DFT results

Q: What does DFT (r2SCAN) give for hexagonal AlB<sub>2</sub> [#191]?
A: The basal-plane ρ<sub>e</sub>-ph at room temperature is 4.196 μΩ cm, the ρ<sub>c</sub> (phonon-limited, 300 K) is 3.503 μΩ cm, the electron-phonon coupling strength λ is 0.473 and the mean free path of electrons at room temperature is 27.41 nm.